Simulation summary

When NaCl-type PuP is calculated with DFT (PBEsol), the lattice constant a is 5.573 Å. In the lab, it shows a = 5.644 Å (NaCl type).
When Pb substituting for Ga in La5Ru3Ga2 (I213) (1 in 8) is calculated with r2SCAN meta-GGA, the lattice constant a is 9.944 Å, the average distance from the dopant site to its 3 nearest neighbors is 2.861 Å and the ΔV/V (per-atom volumes) is 1.294 %.
We ran r2SCAN meta-GGA on a substitutional Fe impurity at the Mn site (14-fold site) in Mn4Co5Ni (No. 123) (doped with 25% iron) and found that its lattice constant a is 2.849 Å, its length of lattice vector c is 14.11 Å, its average distance from the dopant site to its 14 nearest neighbors is 2.610 Å and its ΔV/V (per-atom volumes) is -0.341 %.
When Sr2Pd2Ga (No. 15) is calculated with r2SCAN meta-GGA, the lattice constant a is 10.17 Å, the length of lattice vector b is 5.992 Å, the length of lattice vector c is 8.062 Å, the ρ is 6.339 g/cc, the average nearest-neighbour interatomic distance is 2.806 Å and the conventional unit cell angle β is 102.5 deg.
We ran r2SCAN meta-GGA on a sheet of Ta2Se and found that its lattice constant a is 3.374 Å and its thickness between the outermost atoms is 7.217 Å.
We ran r2SCAN meta-GGA on Nb14WZn (P4/mmm) and found that its lattice constant a is 6.559 Å and its length of lattice vector c is 6.572 Å.
When Sr2Ag2In (No. 127) is calculated with r2SCAN meta-GGA, the lattice constant a is 8.185 Å, the length of lattice vector c is 4.302 Å, the ρ is 5.828 g/cc, the average nearest-neighbour interatomic distance is 3.023 Å and the separation of the closest pair of atoms is 2.785 Å.
When a substitutional Lu impurity at the La site in LiLaSn2 (No. 63) (doped with 12.5% lutetium) is calculated with r2SCAN meta-GGA, the lattice constant a is 4.595 Å, the length of lattice vector b is 19.20 Å, the length of lattice vector c is 4.527 Å, the average distance from the dopant site to its 14 nearest neighbors is 3.481 Å and the ΔV/V (per-atom volumes) is -1.413 %.